Calculations on triclinic NiAlMo2O8 (P1) with r2SCAN+U yield a bulk modulus of 196 GPa.
Calculations on tetragonal Nb3B2 (P4/mbm) with r²SCAN yield a bulk modulus of 246 GPa.
Calculations on orthorhombic MnFeGa (Pnma) with r²SCAN yield a bulk modulus of 125 GPa.
With r²SCAN, we obtain for Ti2MnB2 (P4/mbm) a bulk modulus of 239 GPa.